gaseous TaF4(NHMe), name: tetrafluoro(methylamido)tantalum
functional: binary-encounter-Bethe (BEB) theory on Hartree-Fock orbitals with an ωB97M-V threshold
remark: not checked against measurements; Hartree-Fock's electronic state may differ from DFT's
electron-impact ionization rate coefficient (Maxwellian electrons, kT = 2 eV): 9e-17 m³/s
electron-impact ionization rate coefficient (Maxwellian electrons, kT = 3 eV): 8.7e-16 m³/s
electron-impact ionization rate coefficient (Maxwellian electrons, kT = 5 eV): 7.4e-15 m³/s
electron-impact ionization rate coefficient (Maxwellian electrons, kT = 10 eV): 5.2e-14 m³/s

gaseous In(allyl)Me, name: (allyl)(methyl)indium
functional: binary-encounter-Bethe (BEB) theory on Hartree-Fock orbitals with an ωB97M-V threshold
remark: not checked against measurements
electron-impact ionization rate coefficient (Maxwellian electrons, kT = 2 eV): 1.1e-15 m³/s
electron-impact ionization rate coefficient (Maxwellian electrons, kT = 3 eV): 5.9e-15 m³/s
electron-impact ionization rate coefficient (Maxwellian electrons, kT = 5 eV): 2.8e-14 m³/s
electron-impact ionization rate coefficient (Maxwellian electrons, kT = 10 eV): 1.2e-13 m³/s

gaseous TaHCl4, name: tetrachlorohydridotantalum
functional: binary-encounter-Bethe (BEB) theory on Hartree-Fock orbitals with an ωB97M-V threshold
remark: not checked against measurements; Hartree-Fock's electronic state may differ from DFT's
electron-impact ionization rate coefficient (Maxwellian electrons, kT = 2 eV): 2e-16 m³/s
electron-impact ionization rate coefficient (Maxwellian electrons, kT = 3 eV): 2.2e-15 m³/s
electron-impact ionization rate coefficient (Maxwellian electrons, kT = 5 eV): 1.8e-14 m³/s
electron-impact ionization rate coefficient (Maxwellian electrons, kT = 10 eV): 1e-13 m³/s

gaseous BeF, name: beryllium monofluoride
functional: binary-encounter-Bethe (BEB) theory on Hartree-Fock orbitals with an ωB97M-V threshold
remark: not checked against measurements
electron-impact ionization rate coefficient (Maxwellian electrons, kT = 2 eV): 1.7e-16 m³/s
electron-impact ionization rate coefficient (Maxwellian electrons, kT = 3 eV): 1e-15 m³/s
electron-impact ionization rate coefficient (Maxwellian electrons, kT = 5 eV): 5.1e-15 m³/s
electron-impact ionization rate coefficient (Maxwellian electrons, kT = 10 eV): 2.2e-14 m³/s

gaseous Ni(CO)3(PMe3), name: tricarbonyl(trimethylphosphine)nickel
functional: binary-encounter-Bethe (BEB) theory on Hartree-Fock orbitals with an ωB97M-V threshold
remark: not checked against measurements; its ionization threshold is unsure; Hartree-Fock's electronic state may differ from DFT's
electron-impact ionization rate coefficient (Maxwellian electrons, kT = 2 eV): 4.8e-16 m³/s
electron-impact ionization rate coefficient (Maxwellian electrons, kT = 3 eV): 3.2e-15 m³/s
electron-impact ionization rate coefficient (Maxwellian electrons, kT = 5 eV): 2.1e-14 m³/s
electron-impact ionization rate coefficient (Maxwellian electrons, kT = 10 eV): 1.2e-13 m³/s

gaseous InCl(NH3), name: amminechloroindium
functional: binary-encounter-Bethe (BEB) theory on Hartree-Fock orbitals with an ωB97M-V threshold
remark: not checked against measurements
electron-impact ionization rate coefficient (Maxwellian electrons, kT = 2 eV): 5.4e-16 m³/s
electron-impact ionization rate coefficient (Maxwellian electrons, kT = 3 eV): 3.6e-15 m³/s
electron-impact ionization rate coefficient (Maxwellian electrons, kT = 5 eV): 1.9e-14 m³/s
electron-impact ionization rate coefficient (Maxwellian electrons, kT = 10 eV): 8.6e-14 m³/s

gaseous B(NMe3), name: (trimethylamine)boron
functional: binary-encounter-Bethe (BEB) theory on Hartree-Fock orbitals with an ωB97M-V threshold
remark: not checked against measurements
electron-impact ionization rate coefficient (Maxwellian electrons, kT = 2 eV): 2.6e-15 m³/s
electron-impact ionization rate coefficient (Maxwellian electrons, kT = 3 eV): 9.4e-15 m³/s
electron-impact ionization rate coefficient (Maxwellian electrons, kT = 5 eV): 3.3e-14 m³/s
electron-impact ionization rate coefficient (Maxwellian electrons, kT = 10 eV): 1.2e-13 m³/s

gaseous Mg(O2CH), name: (formato)magnesium
functional: binary-encounter-Bethe (BEB) theory on Hartree-Fock orbitals with an ωB97M-V threshold
remark: not checked against measurements
electron-impact ionization rate coefficient (Maxwellian electrons, kT = 2 eV): 9.1e-16 m³/s
electron-impact ionization rate coefficient (Maxwellian electrons, kT = 3 eV): 4e-15 m³/s
electron-impact ionization rate coefficient (Maxwellian electrons, kT = 5 eV): 1.6e-14 m³/s
electron-impact ionization rate coefficient (Maxwellian electrons, kT = 10 eV): 6e-14 m³/s

gaseous Rh(MeCp)(CO), name: carbonyl(methylcyclopentadienyl)rhodium
functional: binary-encounter-Bethe (BEB) theory on Hartree-Fock orbitals with an ωB97M-V threshold
remark: not checked against measurements; Hartree-Fock's electronic state may differ from DFT's; a ground state's spin is unsure
electron-impact ionization rate coefficient (Maxwellian electrons, kT = 2 eV): 1.2e-15 m³/s
electron-impact ionization rate coefficient (Maxwellian electrons, kT = 3 eV): 6.6e-15 m³/s
electron-impact ionization rate coefficient (Maxwellian electrons, kT = 5 eV): 3.3e-14 m³/s
electron-impact ionization rate coefficient (Maxwellian electrons, kT = 10 eV): 1.5e-13 m³/s

gaseous OsF4, name: osmium tetrafluoride
functional: binary-encounter-Bethe (BEB) theory on Hartree-Fock orbitals with an ωB97M-V threshold
remark: not checked against measurements; Hartree-Fock's electronic state may differ from DFT's; a ground state's spin is unsure
electron-impact ionization rate coefficient (Maxwellian electrons, kT = 2 eV): 1.6e-17 m³/s
electron-impact ionization rate coefficient (Maxwellian electrons, kT = 3 eV): 2.5e-16 m³/s
electron-impact ionization rate coefficient (Maxwellian electrons, kT = 5 eV): 3.1e-15 m³/s
electron-impact ionization rate coefficient (Maxwellian electrons, kT = 10 eV): 2.8e-14 m³/s

gaseous Se(NH2)2, name: diamidoselenium
functional: binary-encounter-Bethe (BEB) theory on Hartree-Fock orbitals with an ωB97M-V threshold
remark: not checked against measurements
electron-impact ionization rate coefficient (Maxwellian electrons, kT = 2 eV): 4.2e-16 m³/s
electron-impact ionization rate coefficient (Maxwellian electrons, kT = 3 eV): 2.8e-15 m³/s
electron-impact ionization rate coefficient (Maxwellian electrons, kT = 5 eV): 1.5e-14 m³/s
electron-impact ionization rate coefficient (Maxwellian electrons, kT = 10 eV): 7e-14 m³/s

gaseous AlCl(SMe), name: chloro(methanethiolato)aluminium
functional: binary-encounter-Bethe (BEB) theory on Hartree-Fock orbitals with an ωB97M-V threshold
remark: not checked against measurements
electron-impact ionization rate coefficient (Maxwellian electrons, kT = 2 eV): 6.1e-16 m³/s
electron-impact ionization rate coefficient (Maxwellian electrons, kT = 3 eV): 4e-15 m³/s
electron-impact ionization rate coefficient (Maxwellian electrons, kT = 5 eV): 2.3e-14 m³/s
electron-impact ionization rate coefficient (Maxwellian electrons, kT = 10 eV): 1e-13 m³/s

gaseous ZnEt(OEt), name: ethoxo(ethyl)zinc
functional: binary-encounter-Bethe (BEB) theory on Hartree-Fock orbitals with an ωB97M-V threshold
remark: not checked against measurements
electron-impact ionization rate coefficient (Maxwellian electrons, kT = 2 eV): 3.2e-16 m³/s
electron-impact ionization rate coefficient (Maxwellian electrons, kT = 3 eV): 2.6e-15 m³/s
electron-impact ionization rate coefficient (Maxwellian electrons, kT = 5 eV): 1.8e-14 m³/s
electron-impact ionization rate coefficient (Maxwellian electrons, kT = 10 eV): 9.6e-14 m³/s

gaseous GeCpMe3, name: (cyclopentadienyl)trimethylgermane
functional: binary-encounter-Bethe (BEB) theory on Hartree-Fock orbitals with an ωB97M-V threshold
remark: not checked against measurements
electron-impact ionization rate coefficient (Maxwellian electrons, kT = 2 eV): 8.1e-16 m³/s
electron-impact ionization rate coefficient (Maxwellian electrons, kT = 3 eV): 5.5e-15 m³/s
electron-impact ionization rate coefficient (Maxwellian electrons, kT = 5 eV): 3.3e-14 m³/s
electron-impact ionization rate coefficient (Maxwellian electrons, kT = 10 eV): 1.6e-13 m³/s

gaseous SiMe3(O2CH), name: (formato)trimethylsilane
functional: binary-encounter-Bethe (BEB) theory on Hartree-Fock orbitals with an ωB97M-V threshold
remark: not checked against measurements
electron-impact ionization rate coefficient (Maxwellian electrons, kT = 2 eV): 1.7e-16 m³/s
electron-impact ionization rate coefficient (Maxwellian electrons, kT = 3 eV): 1.8e-15 m³/s
electron-impact ionization rate coefficient (Maxwellian electrons, kT = 5 eV): 1.5e-14 m³/s
electron-impact ionization rate coefficient (Maxwellian electrons, kT = 10 eV): 9.2e-14 m³/s

gaseous SiMe2(OH), name: hydroxodimethylsilicon
functional: binary-encounter-Bethe (BEB) theory on Hartree-Fock orbitals with an ωB97M-V threshold
remark: not checked against measurements
electron-impact ionization rate coefficient (Maxwellian electrons, kT = 2 eV): 5.5e-16 m³/s
electron-impact ionization rate coefficient (Maxwellian electrons, kT = 3 eV): 3e-15 m³/s
electron-impact ionization rate coefficient (Maxwellian electrons, kT = 5 eV): 1.6e-14 m³/s
electron-impact ionization rate coefficient (Maxwellian electrons, kT = 10 eV): 7.6e-14 m³/s

gaseous TiF(NH3), name: amminefluorotitanium
functional: binary-encounter-Bethe (BEB) theory on Hartree-Fock orbitals with an ωB97M-V threshold
remark: not checked against measurements; Hartree-Fock's electronic state may differ from DFT's; a ground state's spin is unsure
electron-impact ionization rate coefficient (Maxwellian electrons, kT = 2 eV): 1.8e-15 m³/s
electron-impact ionization rate coefficient (Maxwellian electrons, kT = 3 eV): 6.7e-15 m³/s
electron-impact ionization rate coefficient (Maxwellian electrons, kT = 5 eV): 2.3e-14 m³/s
electron-impact ionization rate coefficient (Maxwellian electrons, kT = 10 eV): 7.4e-14 m³/s

gaseous AlBr3(OMe2), name: tribromo(dimethyl ether)aluminium
functional: binary-encounter-Bethe (BEB) theory on Hartree-Fock orbitals with an ωB97M-V threshold
remark: not checked against measurements
electron-impact ionization rate coefficient (Maxwellian electrons, kT = 2 eV): 5.6e-16 m³/s
electron-impact ionization rate coefficient (Maxwellian electrons, kT = 3 eV): 4.8e-15 m³/s
electron-impact ionization rate coefficient (Maxwellian electrons, kT = 5 eV): 3.1e-14 m³/s
electron-impact ionization rate coefficient (Maxwellian electrons, kT = 10 eV): 1.6e-13 m³/s

gaseous GeHF2, name: difluorogermyl radical
functional: binary-encounter-Bethe (BEB) theory on Hartree-Fock orbitals with an ωB97M-V threshold
remark: not checked against measurements
electron-impact ionization rate coefficient (Maxwellian electrons, kT = 2 eV): 6.4e-17 m³/s
electron-impact ionization rate coefficient (Maxwellian electrons, kT = 3 eV): 5.6e-16 m³/s
electron-impact ionization rate coefficient (Maxwellian electrons, kT = 5 eV): 4.1e-15 m³/s
electron-impact ionization rate coefficient (Maxwellian electrons, kT = 10 eV): 2.6e-14 m³/s

gaseous C2F5, name: pentafluoroethyl radical
functional: binary-encounter-Bethe (BEB) theory on Hartree-Fock orbitals with an ωB97M-V threshold
remark: not checked against measurements
electron-impact ionization rate coefficient (Maxwellian electrons, kT = 2 eV): 2.8e-17 m³/s
electron-impact ionization rate coefficient (Maxwellian electrons, kT = 3 eV): 2.8e-16 m³/s
electron-impact ionization rate coefficient (Maxwellian electrons, kT = 5 eV): 2.7e-15 m³/s
electron-impact ionization rate coefficient (Maxwellian electrons, kT = 10 eV): 2.4e-14 m³/s

gaseous PH(OMe), name: hydrido(methoxo)phosphorus
functional: binary-encounter-Bethe (BEB) theory on Hartree-Fock orbitals with an ωB97M-V threshold
remark: not checked against measurements
electron-impact ionization rate coefficient (Maxwellian electrons, kT = 2 eV): 3.4e-16 m³/s
electron-impact ionization rate coefficient (Maxwellian electrons, kT = 3 eV): 2.1e-15 m³/s
electron-impact ionization rate coefficient (Maxwellian electrons, kT = 5 eV): 1.2e-14 m³/s
electron-impact ionization rate coefficient (Maxwellian electrons, kT = 10 eV): 5.7e-14 m³/s

gaseous FeH(CO)4, name: tetracarbonylhydridoiron
functional: binary-encounter-Bethe (BEB) theory on Hartree-Fock orbitals with an ωB97M-V threshold
remark: not checked against measurements; its ionization threshold is unsure; Hartree-Fock's electronic state may differ from DFT's
electron-impact ionization rate coefficient (Maxwellian electrons, kT = 2 eV): 1.7e-16 m³/s
electron-impact ionization rate coefficient (Maxwellian electrons, kT = 3 eV): 1.3e-15 m³/s
electron-impact ionization rate coefficient (Maxwellian electrons, kT = 5 eV): 9.7e-15 m³/s
electron-impact ionization rate coefficient (Maxwellian electrons, kT = 10 eV): 6.2e-14 m³/s

gaseous CHFCl2, name: dichlorofluoromethane
functional: binary-encounter-Bethe (BEB) theory on Hartree-Fock orbitals with an ωB97M-V threshold
remark: not checked against measurements
electron-impact ionization rate coefficient (Maxwellian electrons, kT = 2 eV): 9.1e-17 m³/s
electron-impact ionization rate coefficient (Maxwellian electrons, kT = 3 eV): 1e-15 m³/s
electron-impact ionization rate coefficient (Maxwellian electrons, kT = 5 eV): 8.4e-15 m³/s
electron-impact ionization rate coefficient (Maxwellian electrons, kT = 10 eV): 5.1e-14 m³/s

gaseous Mg(SMe)2, name: bis(methanethiolato)magnesium
functional: binary-encounter-Bethe (BEB) theory on Hartree-Fock orbitals with an ωB97M-V threshold
remark: not checked against measurements
electron-impact ionization rate coefficient (Maxwellian electrons, kT = 2 eV): 1e-15 m³/s
electron-impact ionization rate coefficient (Maxwellian electrons, kT = 3 eV): 6.5e-15 m³/s
electron-impact ionization rate coefficient (Maxwellian electrons, kT = 5 eV): 3.4e-14 m³/s
electron-impact ionization rate coefficient (Maxwellian electrons, kT = 10 eV): 1.4e-13 m³/s

gaseous CH3CHFCH3, name: 2-fluoropropane
functional: binary-encounter-Bethe (BEB) theory on Hartree-Fock orbitals with an ωB97M-V threshold
remark: not checked against measurements; its ionization threshold is unsure
electron-impact ionization rate coefficient (Maxwellian electrons, kT = 2 eV): 6.1e-17 m³/s
electron-impact ionization rate coefficient (Maxwellian electrons, kT = 3 eV): 7.5e-16 m³/s
electron-impact ionization rate coefficient (Maxwellian electrons, kT = 5 eV): 6.8e-15 m³/s
electron-impact ionization rate coefficient (Maxwellian electrons, kT = 10 eV): 4.6e-14 m³/s

gaseous PtOBr2, name: dibromooxoplatinum
functional: binary-encounter-Bethe (BEB) theory on Hartree-Fock orbitals with an ωB97M-V threshold
remark: not checked against measurements; its ionization threshold is unsure; Hartree-Fock's electronic state may differ from DFT's; a ground state's spin is unsure
electron-impact ionization rate coefficient (Maxwellian electrons, kT = 2 eV): 2.7e-16 m³/s
electron-impact ionization rate coefficient (Maxwellian electrons, kT = 3 eV): 2.5e-15 m³/s
electron-impact ionization rate coefficient (Maxwellian electrons, kT = 5 eV): 1.7e-14 m³/s
electron-impact ionization rate coefficient (Maxwellian electrons, kT = 10 eV): 9.2e-14 m³/s

gaseous CoBr3, name: cobalt tribromide
functional: binary-encounter-Bethe (BEB) theory on Hartree-Fock orbitals with an ωB97M-V threshold
remark: not checked against measurements; Hartree-Fock's electronic state may differ from DFT's
electron-impact ionization rate coefficient (Maxwellian electrons, kT = 2 eV): 2.9e-16 m³/s
electron-impact ionization rate coefficient (Maxwellian electrons, kT = 3 eV): 2.8e-15 m³/s
electron-impact ionization rate coefficient (Maxwellian electrons, kT = 5 eV): 2e-14 m³/s
electron-impact ionization rate coefficient (Maxwellian electrons, kT = 10 eV): 1e-13 m³/s

gaseous YCl2(OMe), name: dichloro(methoxo)yttrium
functional: binary-encounter-Bethe (BEB) theory on Hartree-Fock orbitals with an ωB97M-V threshold
remark: not checked against measurements; Hartree-Fock's electronic state may differ from DFT's
electron-impact ionization rate coefficient (Maxwellian electrons, kT = 2 eV): 2.7e-16 m³/s
electron-impact ionization rate coefficient (Maxwellian electrons, kT = 3 eV): 2.6e-15 m³/s
electron-impact ionization rate coefficient (Maxwellian electrons, kT = 5 eV): 1.8e-14 m³/s
electron-impact ionization rate coefficient (Maxwellian electrons, kT = 10 eV): 9.9e-14 m³/s

gaseous AlH2F, name: fluorodihydridoaluminium
functional: binary-encounter-Bethe (BEB) theory on Hartree-Fock orbitals with an ωB97M-V threshold
remark: not checked against measurements
electron-impact ionization rate coefficient (Maxwellian electrons, kT = 2 eV): 6.5e-17 m³/s
electron-impact ionization rate coefficient (Maxwellian electrons, kT = 3 eV): 6.7e-16 m³/s
electron-impact ionization rate coefficient (Maxwellian electrons, kT = 5 eV): 5.1e-15 m³/s
electron-impact ionization rate coefficient (Maxwellian electrons, kT = 10 eV): 2.9e-14 m³/s

gaseous POBr3, name: tribromooxophosphorus
functional: binary-encounter-Bethe (BEB) theory on Hartree-Fock orbitals with an ωB97M-V threshold
remark: not checked against measurements
electron-impact ionization rate coefficient (Maxwellian electrons, kT = 2 eV): 2.3e-16 m³/s
electron-impact ionization rate coefficient (Maxwellian electrons, kT = 3 eV): 2.4e-15 m³/s
electron-impact ionization rate coefficient (Maxwellian electrons, kT = 5 eV): 1.8e-14 m³/s
electron-impact ionization rate coefficient (Maxwellian electrons, kT = 10 eV): 9.7e-14 m³/s

gaseous GeMe2(NH2)2, name: diaminodimethylgermane
functional: binary-encounter-Bethe (BEB) theory on Hartree-Fock orbitals with an ωB97M-V threshold
remark: not checked against measurements
electron-impact ionization rate coefficient (Maxwellian electrons, kT = 2 eV): 3.4e-16 m³/s
electron-impact ionization rate coefficient (Maxwellian electrons, kT = 3 eV): 2.7e-15 m³/s
electron-impact ionization rate coefficient (Maxwellian electrons, kT = 5 eV): 1.8e-14 m³/s
electron-impact ionization rate coefficient (Maxwellian electrons, kT = 10 eV): 9.6e-14 m³/s

gaseous AsF5, name: arsenic pentafluoride
functional: binary-encounter-Bethe (BEB) theory on Hartree-Fock orbitals with an ωB97M-V threshold
remark: not checked against measurements; its ionization threshold is unsure
electron-impact ionization rate coefficient (Maxwellian electrons, kT = 2 eV): 6.3e-18 m³/s
electron-impact ionization rate coefficient (Maxwellian electrons, kT = 3 eV): 1.4e-16 m³/s
electron-impact ionization rate coefficient (Maxwellian electrons, kT = 5 eV): 2.2e-15 m³/s
electron-impact ionization rate coefficient (Maxwellian electrons, kT = 10 eV): 2.2e-14 m³/s